{"compound": "single H trapped at an O vacancy in amorphous In–Ga–O with an In:Ga cation ratio of 1:1", "system": "charge +1, with H bonded to Ga at 1.67 Å, In at 2.13 Å, and 2.69 Å from the nearest O", "method": "DFT-r2SCAN", "remark": "a learned potential made the glass; this method's wavenumbers just missed their lab check", "highest H vibrational frequency in the harmonic approximation [1/cm]": 1502, "Bader charge on H [e]": -0.46}
{"compound": "H_i in amorphous InGaZnO₄", "system": "charge -1, with H bonded to Ga at 1.54 Å, and 2.46 Å from the nearest O", "method": "DFT-r2SCAN", "remark": "a learned potential made the glass; this method's wavenumbers just missed their lab check", "highest H vibrational frequency in the harmonic approximation [1/cm]": 1984, "Bader charge on H [e]": -0.38}
{"compound": "one H atom captured in an O vacancy in a-InGaZnO_x (In:Ga:Zn = 2:1:1)", "system": "charge -1, with H bonded to Zn at 1.67 Å, In at 1.92 Å, and 2.67 Å from the nearest O", "method": "DFT-r2SCAN", "remark": "a learned potential made the glass; this method's wavenumbers just missed their lab check", "highest H vibrational frequency in the harmonic approximation [1/cm]": 1568, "Bader charge on H [e]": -0.46}
{"compound": "an O vacancy holding one H in amorphous In-Ga-Zn oxide (In:Ga:Zn = 2:1:2)", "system": "charge -1, with H bonded to Ga at 1.58 Å, Zn at 1.89 Å, and 2.71 Å from the nearest O", "method": "DFT-r2SCAN", "remark": "a learned potential made the glass; this method's wavenumbers just missed their lab check", "highest H vibrational frequency in the harmonic approximation [1/cm]": 1808, "Bader charge on H [e]": -0.43}
{"compound": "one H atom captured in an O vacancy in a-InGaZnO_x (In:Ga:Zn = 2:3:1)", "system": "charge -1, with H bonded to Ga at 1.53 Å, and 2.59 Å from the nearest O", "method": "DFT-r2SCAN", "remark": "a learned potential made the glass; this method's wavenumbers just missed their lab check", "highest H vibrational frequency in the harmonic approximation [1/cm]": 2050, "Bader charge on H [e]": -0.33}
{"compound": "substitutional hydrogen on an oxygen site (H_O) in amorphous In₂O₃", "system": "charge -1, with H bonded to In at 1.87 Å, and 2.53 Å from the nearest O", "method": "DFT-r2SCAN", "remark": "a learned potential made the glass; this method's wavenumbers just missed their lab check", "highest H vibrational frequency in the harmonic approximation [1/cm]": 1302, "Bader charge on H [e]": -0.49}
{"compound": "interstitial H in amorphous In-Zn oxide (In:Zn = 5:1)", "system": "charge -1, with H bonded to Zn at 1.69 Å, In at 1.98 Å, and 2.57 Å from the nearest O", "method": "DFT-r2SCAN", "remark": "a learned potential made the glass; this method's wavenumbers just missed their lab check", "highest H vibrational frequency in the harmonic approximation [1/cm]": 1322, "Bader charge on H [e]": -0.44}
{"compound": "single H trapped at an O vacancy in amorphous In–Zn–O with an In:Zn cation ratio of 2:1", "system": "charge +1, with H bonded to In at 1.98 Å, In at 2.13 Å, and 2.60 Å from the nearest O", "method": "DFT-r2SCAN", "remark": "a learned potential made the glass; this method's wavenumbers just missed their lab check", "highest H vibrational frequency in the harmonic approximation [1/cm]": 1174, "Bader charge on H [e]": -0.50}
{"compound": "H_i defect in amorphous In-Ga-Zn oxide, cation ratio In:Ga:Zn = 3:2:1", "system": "charge -1, with H bonded to In at 1.76 Å, In at 2.23 Å, and 2.57 Å from the nearest O", "method": "DFT-r2SCAN", "remark": "a learned potential made the glass; this method's wavenumbers just missed their lab check", "highest H vibrational frequency in the harmonic approximation [1/cm]": 1657, "Bader charge on H [e]": -0.39}
{"compound": "H_i defect in amorphous In-Ga-Zn oxide, cation ratio In:Ga:Zn = 2:1:3", "system": "charge -1, with H bonded to Zn at 1.60 Å, Zn at 1.65 Å, and 2.34 Å from the nearest O", "method": "DFT-r2SCAN", "remark": "a learned potential made the glass; this method's wavenumbers just missed their lab check", "highest H vibrational frequency in the harmonic approximation [1/cm]": 1820, "Bader charge on H [e]": -0.41}
{"compound": "a-Ga-Zn-O (Ga:Zn = 5:1) containing an H_i defect", "system": "charge -1, with H bonded to Ga at 1.55 Å, and 2.56 Å from the nearest O", "method": "DFT-r2SCAN", "remark": "a learned potential made the glass; this method's wavenumbers just missed their lab check", "highest H vibrational frequency in the harmonic approximation [1/cm]": 1984, "Bader charge on H [e]": -0.41}
{"compound": "single H trapped at an O vacancy in amorphous Ga–Zn–O with an Ga:Zn cation ratio of 1:1", "system": "charge +1, with H bonded to Zn at 1.67 Å, Zn at 1.68 Å, and 2.90 Å from the nearest O", "method": "DFT-r2SCAN", "remark": "a learned potential made the glass; this method's wavenumbers just missed their lab check", "highest H vibrational frequency in the harmonic approximation [1/cm]": 1536, "Bader charge on H [e]": -0.42}